Computed values

orthorhombic KAlO2
functional: hybrid DFT (HSE06)
calculated band gap: 5.97 eV